{"formula": "H/Si(111) at a coverage of one H on each first-layer Si", "case": "reaction Si-H* + ZrCl4 → Si-ZrCl3* + HCl (ligand exchange on a hydrogen-ended surface), simulation box cross-sectional area: 1.15 nm2", "xc": "r²SCAN+rVV10", "d(Zr–Si) of the new bond in the product [Å]": 2.73}
{"formula": "the reaction Mo((CH3)3CN)2Cl2* + Si(CH3)3* → Mo((CH3)3CN)2Cl* + SiCl(CH3)3* on Mo(110)", "xc": "r²SCAN+rVV10//rev-vdW-DF2", "remark": "this method puts whole depositions too far uphill", "reaction energy with each species adsorbed separately [eV]": 1.63}